DFT results

InGaAl2Sb4 in P-4m2 | HSE06 | calculated E_g (direct): 0.977 eV
wolframite-type ScTaO4, +1.5% uniaxial strain parallel to [001] | r2SCAN | lattice parameter along the a axis: 4.783 Å | cell parameter along the b axis: 5.691 Å | lattice constant c: 5.202 Å | mass density: 6.801 g/cm^3 | mean nearest-neighbour (NN) spacing: 1.962 Å | smallest first-neighbour distance of oxygen: 1.898 Å